We ran r²SCAN shifted to the HSE06 gap on NaSr2AcF8 (space group Pmmm, #47) and found that its RI at 589 nm (along a) is 1.46, its RI at 589 nm (along b) is 1.47 and its real part of the refractive index for E ∥ c at 589 nm is 1.47.

We ran r²SCAN shifted to the HSE06 gap on ScWN3 (space group R3c) and found that its refractive index perpendicular to the c axis at 589 nm is 3.89 and its real part of the refractive index for E ∥ c at 589 nm is 3.23.

When Ba2Ni(BO3)2 (space group C2/m, #12) is calculated with r²SCAN+U shifted to the HSE06 gap, the RI at 589 nm (close to the ab-plane normal) is 1.78, the refractive index n at 9° from [100] (λ = 589 nm) is 1.87 and the principal refractive index at 589 nm (8° from b) is 1.88.

We ran r²SCAN+rVV10 shifted to the HSE06 gap on Te2Se (space group Pnnm, #58) and found that its RI at 589 nm (along a) is 4.63, its RI at 589 nm (along b) is 4.26 and its real part of the refractive index for E ∥ c at 589 nm is 3.49.

We ran r²SCAN shifted to the HSE06 gap on BaZnSbF7 (space group P21/c) and found that its n at 589 nm along the indicatrix axis 30° from the crystallographic c axis is 1.64, its refractive index n at 26° from [100] (λ = 589 nm) is 1.66 and its RI at 589 nm (along b) is 1.68.

We ran r²SCAN+rVV10 shifted to the HSE06 gap on Cs2HgSiTe4 (space group I-42m) and found that its refractive index perpendicular to the c axis at 589 nm is 2.90 and its real part of the refractive index for E ∥ c at 589 nm is 3.14.

When Gd(NO3)(OH)2 (space group P21) is calculated with r²SCAN+rVV10 shifted to the HSE06 gap, the RI (589 nm, ⊥ bc plane) is 1.72, the RI at 589 nm (along b) is 1.79 and the real part of the refractive index for E ∥ c at 589 nm is 1.87.

When TlUCl6 (space group C2/m, #12) is calculated with r²SCAN+rVV10 shifted to the HSE06 gap, the RI at 589 nm (along b) is 1.93, the n at 589 nm along the indicatrix axis 10° from the crystallographic c axis is 1.94 and the index of refraction at 589 nm approximately perpendicular to the bc-plane is 1.95.

We ran r²SCAN shifted to the HSE06 gap on K2Li14Pb3O14 (space group Immm, #71) and found that its RI at 589 nm (along a) is 1.91, its RI at 589 nm (along b) is 1.87 and its real part of the refractive index for E ∥ c at 589 nm is 1.87.

When C18H12Br2S4 (space group P21/c) is calculated with r²SCAN+rVV10 shifted to the HSE06 gap, the RI at 589 nm (close to the ab-plane normal) is 2.03, the RI at 589 nm (along b) is 2.70 and the refractive index n at 10° from [100] (λ = 589 nm) is 2.84.

We ran r²SCAN+rVV10 shifted to the HSE06 gap on Rb3Ce2ScTe6 (space group C2/m, #12) and found that its refractive index along c* at a wavelength of 589 nm is 2.30, its RI at 589 nm (along b) is 2.48 and its RI at 589 nm (along a) is 2.49.

We ran r²SCAN shifted to the HSE06 gap on Sr2ZnTe2F2 (space group P-4m2, #115) and found that its refractive index perpendicular to the c axis at 589 nm is 2.51 and its real part of the refractive index for E ∥ c at 589 nm is 2.36.

When Pb9TiO11 (space group P4, #75) is calculated with r²SCAN+rVV10 shifted to the HSE06 gap, the refractive index perpendicular to the c axis at 589 nm is 2.68 and the real part of the refractive index for E ∥ c at 589 nm is 2.51.

We ran r²SCAN+rVV10 shifted to the HSE06 gap on ZrBr2 (space group P-1) and found that its refractive index n at 20° from [100] (λ = 589 nm) is 2.49, its principal refractive index at 589 nm (36° from b) is 3.03 and its n at 589 nm along the indicatrix axis 50° from the crystallographic c axis is 3.49.

When Li2Ti2NiPdGa2 (space group P-4m2, #115) is calculated with r²SCAN shifted to the HSE06 gap, the refractive index perpendicular to the c axis at 589 nm is 5.39 and the real part of the refractive index for E ∥ c at 589 nm is 5.00.

When Cs2PbCrBr6 (space group I4/mmm, #139) is calculated with r²SCAN+U+rVV10 shifted to the HSE06 gap, the refractive index perpendicular to the c axis at 589 nm is 2.33 and the real part of the refractive index for E ∥ c at 589 nm is 2.01.

When KSb(PO4)2 (space group R-3, #148) is calculated with r²SCAN shifted to the HSE06 gap, the refractive index perpendicular to the c axis at 589 nm is 1.62 and the real part of the refractive index for E ∥ c at 589 nm is 1.67.

We ran r²SCAN shifted to the HSE06 gap on SrSc2S4 (space group Pnma, #62) and found that its RI at 589 nm (along a) is 2.62, its RI at 589 nm (along b) is 2.72 and its real part of the refractive index for E ∥ c at 589 nm is 2.69.

We ran r²SCAN+U shifted to the HSE06 gap on Ta3V(PO4)6 (space group P1, #1) and found that its n at 589 nm along the indicatrix axis 45° from the crystallographic c axis is 1.72, its principal refractive index at 589 nm (32° from b) is 1.73 and its refractive index n at 3° from [100] (λ = 589 nm) is 1.74.

When TaClF8 (space group Pcca, #54) is calculated with r²SCAN+rVV10 shifted to the HSE06 gap, the RI at 589 nm (along a) is 1.62, the RI at 589 nm (along b) is 1.54 and the real part of the refractive index for E ∥ c at 589 nm is 1.63.

When Cs2NpO2Cl4 (space group I4/mmm, #139) is calculated with r²SCAN+rVV10 shifted to the HSE06 gap, the refractive index perpendicular to the c axis at 589 nm is 1.70 and the real part of the refractive index for E ∥ c at 589 nm is 1.69.

When CsRbCdBr4 (space group Ama2, #40) is calculated with r²SCAN+rVV10 shifted to the HSE06 gap, the RI at 589 nm (along a) is 1.75, the RI at 589 nm (along b) is 1.74 and the real part of the refractive index for E ∥ c at 589 nm is 1.75.

We ran r²SCAN+U shifted to the HSE06 gap on La2Co2O7 (space group I-4, #82) and found that its refractive index perpendicular to the c axis at 589 nm is 3.03 and its real part of the refractive index for E ∥ c at 589 nm is 3.27.

When Cs2AsS5 (space group P-1, #2) is calculated with r²SCAN+rVV10 shifted to the HSE06 gap, the principal refractive index at 589 nm (32° from b) is 2.10, the refractive index n at 25° from [100] (λ = 589 nm) is 2.16 and the n at 589 nm along the indicatrix axis 19° from the crystallographic c axis is 2.33.